Relaxed structures from a DFT study of CH2OH adsorbed on Mo(321) precovered with 7.2 Cl per nm²

They can include metastable forms and reference structures, such as a clean host or a free molecule. Learned potentials proposed many of the starting structures, and made any amorphous part.

A slab (CCl8H3Mo66O), relaxed in rev-vdW-DF2 with the first 30 atoms held:
79
Lattice="9.9571 0 0 -1.9914 11.1768 0 0 0 25" pbc="T T F"
Mo 0 0 6
Mo 7.966 1.863 6
Mo 5.974 3.726 6
Mo 3.983 5.588 6
Mo 1.991 7.451 6
Mo 0 9.314 6
Mo 2.987 0.532 6.841
Mo 0.996 2.395 6.841
Mo 8.961 4.258 6.841
Mo 6.97 6.121 6.841
Mo 4.978 7.983 6.841
Mo 2.987 9.846 6.841
Mo 5.974 1.065 7.683
Mo 3.983 2.927 7.683
Mo 1.991 4.79 7.683
Mo 0 6.653 7.683
Mo 7.966 8.516 7.683
Mo 5.974 10.379 7.683
Mo 8.961 1.597 8.525
Mo 6.97 3.46 8.525
Mo 4.978 5.322 8.525
Mo 2.987 7.185 8.525
Mo 0.996 9.048 8.525
Mo -0.996 10.911 8.525
Mo 3.983 0.266 9.366
Mo 1.991 2.129 9.366
Mo 0 3.992 9.366
Mo 7.966 5.854 9.366
Mo 5.974 7.717 9.366
Mo 3.983 9.58 9.366
Mo 6.997 0.801 10.207
Mo 4.994 2.668 10.23
Mo 3.008 4.521 10.203
Mo 1.008 6.4 10.22
Mo -0.979 8.268 10.222
Mo 6.988 10.131 10.225
Mo 4.021 6.885 11.048
Mo 0.037 1.31 11.087
Mo 8.01 3.169 11.062
Mo 6.018 5.037 11.062
Mo 2.031 8.771 11.06
Mo 0.038 10.618 11.074
Mo 4.987 -0.001 11.894
Mo 3.003 1.871 11.858
Mo 1.001 3.729 11.904
Mo -0.979 5.606 11.853
Mo 6.973 7.46 11.879
Mo 5.016 9.326 11.866
Mo 5.982 2.329 12.702
Mo 1.996 6.036 12.695
Mo 7.954 0.472 12.812
Mo 3.963 4.175 12.814
Mo 0.027 7.891 12.787
Mo 7.987 9.761 12.809
Mo 1.02 1.061 13.472
Mo 8.95 3.102 13.511
Mo 6.973 4.746 13.467
Mo 4.952 6.757 13.456
Mo 2.984 8.461 13.453
Mo 1.024 10.526 13.501
Mo 2.001 3.446 14.334
Mo 7.984 7.154 14.266
Mo 4.009 10.865 14.342
Mo 3.932 1.546 14.372
Mo -0.087 5.315 14.396
Mo 5.785 9.018 14.363
Cl 9.029 1.289 15.126
Cl 5.078 4.957 15.144
Cl 1.152 8.666 15.138
Cl 7.962 9.371 15.468
Cl 5.676 1.326 16.128
Cl 1.693 5.148 16.09
Cl 2.527 2.048 16.334
H 4.504 7.672 16.296
C 4.74 9.664 16.322
Cl 8.565 6.067 16.388
O 5.246 8.301 16.428
H 3.693 9.709 16.659
H 5.375 10.28 16.971

A slab (CCl8H3Mo66O), relaxed in rev-vdW-DF2 with the first 30 atoms held:
79
Lattice="9.9571 0 0 -1.9914 11.1768 0 0 0 25" pbc="T T F"
Mo 0 0 6
Mo 7.966 1.863 6
Mo 5.974 3.726 6
Mo 3.983 5.588 6
Mo 1.991 7.451 6
Mo 0 9.314 6
Mo 2.987 0.532 6.841
Mo 0.996 2.395 6.841
Mo 8.961 4.258 6.841
Mo 6.97 6.121 6.841
Mo 4.978 7.983 6.841
Mo 2.987 9.846 6.841
Mo 5.974 1.065 7.683
Mo 3.983 2.927 7.683
Mo 1.991 4.79 7.683
Mo 0 6.653 7.683
Mo 7.966 8.516 7.683
Mo 5.974 10.379 7.683
Mo 8.961 1.597 8.525
Mo 6.97 3.46 8.525
Mo 4.978 5.322 8.525
Mo 2.987 7.185 8.525
Mo 0.996 9.048 8.525
Mo -0.996 10.911 8.525
Mo 3.983 0.266 9.366
Mo 1.991 2.129 9.366
Mo 0 3.992 9.366
Mo 7.966 5.854 9.366
Mo 5.974 7.717 9.366
Mo 3.983 9.58 9.366
Mo 6.987 0.813 10.217
Mo 4.998 2.673 10.231
Mo 3.015 4.522 10.205
Mo 1.011 6.391 10.226
Mo -0.976 8.25 10.201
Mo 6.982 10.126 10.217
Mo 0.041 1.319 11.066
Mo 8.007 3.167 11.074
Mo 6.01 5.029 11.09
Mo 4.023 6.889 11.061
Mo 2.028 8.762 11.059
Mo 0.048 10.615 11.053
Mo 3.022 1.868 11.872
Mo 1.009 3.727 11.899
Mo -0.985 5.603 11.856
Mo 6.97 7.451 11.895
Mo 4.987 9.336 11.857
Mo 3.004 11.169 11.895
Mo 1.995 6.047 12.699
Mo 7.976 9.766 12.685
Mo 8.019 0.453 12.774
Mo 6.029 2.288 12.801
Mo 3.961 4.195 12.826
Mo -0.028 7.908 12.797
Mo 1.01 1.017 13.454
Mo 8.991 3.079 13.498
Mo 6.99 4.789 13.473
Mo 4.955 6.823 13.506
Mo 2.965 8.444 13.478
Mo 0.983 10.488 13.493
Mo 3.84 1.544 14.299
Mo 7.957 7.187 14.319
Mo 1.995 3.441 14.364
Mo -0.071 5.285 14.365
Mo 5.841 9.089 14.367
Mo 3.944 10.815 14.351
Cl 9.108 1.207 15.102
Cl 5.029 5.004 15.113
Cl 1.068 8.652 15.176
Cl 6.007 1.954 15.424
Cl 1.67 5.154 16.1
Cl 7.615 8.915 16.058
Cl 8.466 5.794 16.324
C 4.785 9.81 16.339
Cl 2.725 2.111 16.384
H 2.771 9.596 16.431
O 3.419 10.334 16.433
H 4.809 8.782 16.738
H 5.408 10.471 16.953

A slab (CCl8H3Mo66O), relaxed in rev-vdW-DF2 with the first 30 atoms held:
79
Lattice="9.9571 0 0 -1.9914 11.1768 0 0 0 25" pbc="T T F"
Mo 0 0 6
Mo 7.966 1.863 6
Mo 5.974 3.726 6
Mo 3.983 5.588 6
Mo 1.991 7.451 6
Mo 0 9.314 6
Mo 2.987 0.532 6.841
Mo 0.996 2.395 6.841
Mo 8.961 4.258 6.841
Mo 6.97 6.121 6.841
Mo 4.978 7.983 6.841
Mo 2.987 9.846 6.841
Mo 5.974 1.065 7.683
Mo 3.983 2.927 7.683
Mo 1.991 4.79 7.683
Mo 0 6.653 7.683
Mo 7.966 8.516 7.683
Mo 5.974 10.379 7.683
Mo 8.961 1.597 8.525
Mo 6.97 3.46 8.525
Mo 4.978 5.322 8.525
Mo 2.987 7.185 8.525
Mo 0.996 9.048 8.525
Mo -0.996 10.911 8.525
Mo 3.983 0.266 9.366
Mo 1.991 2.129 9.366
Mo 0 3.992 9.366
Mo 7.966 5.854 9.366
Mo 5.974 7.717 9.366
Mo 3.983 9.58 9.366
Mo 6.988 0.814 10.213
Mo 4.998 2.679 10.226
Mo 3.012 4.526 10.206
Mo 1.01 6.394 10.231
Mo -0.975 8.249 10.203
Mo 6.982 10.125 10.22
Mo 0.041 1.316 11.064
Mo 8.004 3.165 11.074
Mo 6.01 5.037 11.085
Mo 4.026 6.895 11.061
Mo 2.031 8.762 11.067
Mo 0.043 10.61 11.056
Mo 4.987 0 11.877
Mo 3.019 1.873 11.866
Mo 1.003 3.725 11.896
Mo -0.981 5.598 11.856
Mo 6.976 7.454 11.904
Mo 4.996 9.331 11.853
Mo 1.997 6.05 12.703
Mo 7.975 9.76 12.697
Mo 7.993 0.438 12.786
Mo 6.012 2.308 12.787
Mo 3.969 4.203 12.81
Mo -0.021 7.904 12.822
Mo 0.994 1.01 13.46
Mo 8.987 3.071 13.497
Mo 6.991 4.784 13.472
Mo 4.964 6.824 13.507
Mo 2.989 8.469 13.471
Mo 0.982 10.499 13.495
Mo 3.805 1.58 14.317
Mo 7.971 7.167 14.334
Mo 3.988 10.876 14.274
Mo 2.014 3.407 14.359
Mo -0.064 5.274 14.361
Mo 5.882 9.039 14.395
Cl 9.097 1.205 15.12
Cl 5.034 4.997 15.109
Cl 1.086 8.659 15.126
Cl 5.946 1.9 15.468
Cl 1.706 5.114 16.114
Cl 7.653 8.857 16.089
C 2.712 2.147 16.237
H 2.974 1.044 16.263
Cl 8.488 5.75 16.329
Cl 4.579 9.787 16.389
H 1.624 2.141 16.471
O 3.469 2.754 17.257
H 3.071 3.621 17.459

A slab (CCl8H3Mo66O), relaxed in rev-vdW-DF2 with the first 30 atoms held:
79
Lattice="9.9571 0 0 -1.9914 11.1768 0 0 0 25" pbc="T T F"
Mo 0 0 6
Mo 7.966 1.863 6
Mo 5.974 3.726 6
Mo 3.983 5.588 6
Mo 1.991 7.451 6
Mo 0 9.314 6
Mo 2.987 0.532 6.841
Mo 0.996 2.395 6.841
Mo 8.961 4.258 6.841
Mo 6.97 6.121 6.841
Mo 4.978 7.983 6.841
Mo 2.987 9.846 6.841
Mo 5.974 1.065 7.683
Mo 3.983 2.927 7.683
Mo 1.991 4.79 7.683
Mo 0 6.653 7.683
Mo 7.966 8.516 7.683
Mo 5.974 10.379 7.683
Mo 8.961 1.597 8.525
Mo 6.97 3.46 8.525
Mo 4.978 5.322 8.525
Mo 2.987 7.185 8.525
Mo 0.996 9.048 8.525
Mo -0.996 10.911 8.525
Mo 3.983 0.266 9.366
Mo 1.991 2.129 9.366
Mo 0 3.992 9.366
Mo 7.966 5.854 9.366
Mo 5.974 7.717 9.366
Mo 3.983 9.58 9.366
Mo 6.987 0.813 10.217
Mo 4.998 2.673 10.231
Mo 3.015 4.522 10.205
Mo 1.011 6.391 10.226
Mo -0.976 8.25 10.201
Mo 6.982 10.126 10.217
Mo 0.041 1.319 11.066
Mo 8.007 3.167 11.074
Mo 6.01 5.029 11.09
Mo 4.023 6.889 11.061
Mo 2.028 8.762 11.059
Mo 0.048 10.615 11.053
Mo 3.022 1.868 11.871
Mo 1.009 3.727 11.899
Mo -0.985 5.603 11.856
Mo 6.971 7.451 11.896
Mo 4.987 9.336 11.857
Mo 3.004 11.169 11.895
Mo 1.995 6.047 12.698
Mo 7.976 9.766 12.685
Mo 8.019 0.453 12.774
Mo 6.029 2.289 12.8
Mo 3.961 4.196 12.825
Mo -0.027 7.908 12.798
Mo 1.01 1.017 13.454
Mo 8.99 3.079 13.498
Mo 6.991 4.789 13.474
Mo 4.955 6.824 13.506
Mo 2.965 8.444 13.478
Mo 0.983 10.488 13.493
Mo 3.84 1.544 14.299
Mo 7.957 7.186 14.32
Mo 1.995 3.44 14.364
Mo -0.071 5.285 14.365
Mo 5.84 9.09 14.367
Mo 3.944 10.816 14.35
Cl 9.108 1.207 15.102
Cl 5.028 5.004 15.113
Cl 1.069 8.652 15.175
Cl 6.008 1.957 15.423
Cl 1.672 5.155 16.099
Cl 7.613 8.912 16.061
Cl 8.467 5.792 16.324
C 4.78 9.81 16.34
Cl 2.723 2.11 16.384
H 2.765 9.601 16.425
O 3.416 10.338 16.433
H 4.801 8.783 16.741
H 5.403 10.47 16.956
